{"compound": "amorphous HfO2 surface with an OH density of 6.7 nm⁻²", "system": "reaction C3H7Cl2OSi* + H* → C3H8Cl2OSi at a full inhibitor layer of trichloro(propyl)silane (bound by Si(nPr)Cl3 + H* → SiC3H7Cl2* + HCl; 2.5 per nm²), 1.19 nm² cell", "method": "r2SCAN+rVV10", "remark": "this method missed its lab check on layers' densities and losses; one patch of a glass that a learned potential made", "activation energy Ea [eV]": 1.13, "reaction energy to the adsorbed products [eV]": 1.08, "ΔE_rxn (separated products) [eV]": 2.61, "energy required to desorb the gaseous product [eV]": 1.54}
{"compound": "otherwise bare Ge(001)-(2×1) strained −3.0% in plane", "system": "reaction SiH2* → SiH* + H* (decomposition of an adsorbed fragment; the group's H moves to a surface Ge atom that is two bonds from its site) bridging the two atoms of one dimer (Ge and Ge), 2.41 nm² cell", "method": "r2SCAN+rVV10", "remark": "this method missed its lab check on barriers; the surface rearranged as it relaxed", "barrier height [eV]": 1.40, "activation energy of the reverse reaction [eV]": 0.98}
{"compound": "a-WO3 with 4.1 OH/nm² (W native oxide model)", "system": "reaction MoCp2H2 → MoH(C5H5)2* + H* (MoCp2H2 = bis(cyclopentadienyl)dihydridomolybdenum), 1.46 nm² cell", "method": "r2SCAN+rVV10", "remark": "this method missed its lab check on barriers; a higher saddle may lie on the way; an unconfirmed saddle; one patch of a glass that a learned potential made", "reaction barrier from the adsorbed state [eV]": 1.38, "transition-state energy relative to the separated reactants [eV]": 0.03}
{"compound": "H-passivated Si(001)-(2×1)", "system": "reaction H* + H* → H2(g) (recombinative desorption; both atoms leave one Ge atom) with both atoms from the first of two neighbouring top atoms that aren't dimerised (GeH-H and GeH-H), 2.36 nm² cell", "method": "ωB97M-V//r2SCAN+rVV10 with a CCSD(T) cluster correction", "remark": "r2SCAN+rVV10 missed its lab check on barriers", "barrier height [eV]": 1.80, "reverse barrier from the adsorbed products [eV]": 0.46}